SiO2(101) (α-cristobalite, 4.9 single silanols/nm²), band of the Si-O stretch of OH bonded to Si (mixed with the motion of the slab's own bonds; 2 modes per cell) at the reacting site before the step O-HfI3* + NH3 → O-HfI2(NH2)* + HI (earlier: HfI4 binds at O-H and loses I as HI), cell covering 1.6 square nanometres; r2SCAN+rVV10 (remark: such values missed their lab check in r2SCAN+rVV10); intensity-weighted average harmonic wavenumber: 975 cm⁻¹; harmonic wavenumber after deuteration (H → D): 952 cm⁻¹